First-principles data

| formula | space group | system | theory | surface formation energy [J/m²] |
|---|---|---|---|---|
| HoFeAl5 | P4/mmm | (001) surface | DFT (r2SCAN) | 1.36 |
| Sc4H7 | P-43m | (111) surface | DFT (r2SCAN) | 1.02 |
| Dy₄NiTl | F4̄3m | (110) facet, without spin polarization | DFT (r2SCAN) | 1.17 |
| ZrPdPb | P63/mmc | (11-20) surface | DFT (r2SCAN) | 1.17 |
| Au₃InBi₂ | Cmcm | (110) facet | DFT (r2SCAN) | 0.58 |
| In₂GeI₈ | C2/m | (110) facet | r2SCAN+rVV10 | 0.10 |
| SrAlSiN₃ | Cc | (010) facet | DFT (r2SCAN) | 1.49 |
| La2RuN3 | Immm | (110) surface | DFT (r2SCAN) | 1.10 |